First-principles data

At the DFT (LDA) level, polar orthorhombic (Pca21) Hf0.5Zr0.5O2 with Ge on 6.25% of the cation sites ((111) film at -2% biaxial strain, one quasi-random Hf15Zr15Ge2O64 cell, uniform polarization reversal with the polar and spacer layers swapping roles) (remark: not checked against measurements) shows a ferroelectric switching barrier of 20.2 meV per formula unit, an energy difference between the reversed and initial states at fixed dopant positions of -0.3 meV per formula unit and a switched charge density along c divided by two (P_s) of 52.8 μC/cm2.
At the DFT (LDA) level, Ga,Ta-codoped polar orthorhombic Hf0.5Zr0.5O2 (Pca2₁) with 6.25% Ga and 6.25% Ta on the cation sites (zero external stress, single Hf14Zr14Ga2Ta2O64 SQS cell, concerted ferroelectric switching via tetragonal geometry) (remark: not checked against measurements) shows a ferroelectric switching barrier of 37.4 meV per formula unit, an energy difference between the reversed and initial states at fixed dopant positions of 2.3 meV per formula unit and a switched charge density along c divided by two (P_s) of 53.2 μC/cm2.
According to HSE06 on r2SCAN+rVV10 geometries, ZrO2:In (Pca2₁, 6.25% cation-site substitution, 1.56% of O sites vacant for charge balance) (zero stress, single Zr30In2O63 SQS, homogeneous polarization switching via Pbcm, O ions crossing the cation planes) (remark: not checked against measurements) has a ferroelectric switching barrier of 174.3 meV per formula unit.
According to DFT-PBEsol, wurtzite GaN ((0001) film at -1% biaxial strain, lowest unconstrained path found for polarization reversal in 48 formula units) (remark: not checked against measurements) has a ferroelectric switching barrier of 126.5 meV per formula unit.